CuZn(SO4)2 (P21/c) | r2SCAN | elastic constant (C44) 44.6 GPa | elastic constant (C55) 37.5 GPa | elastic constant (C66) 46.0 GPa | elastic constant (C15) -17.0 GPa | elastic constant (C25) -4.9 GPa | elastic constant (C35) -17.9 GPa
YMgPt2P2 (P63/mmc) | r2SCAN | states at Fermi level with spin-orbit coupling 0.30 per eV per atom | cohesive energy with spin-orbit coupling 4.98 eV/atom